[HISS] interstitially incorporated H close to where an amorphous HfO2 film meets a single layer of WS2, interface 1, 0.4 Å deep in monolayer WS2, binds 1 O when in charge state +1 and 1 Hf when in charge state -1 (remark: one site in one model; one charge is only metastable; the same calculation in HSE06 missed its lab check): E(+1/0) − Ev, 1L-WS2 = 4.19 eV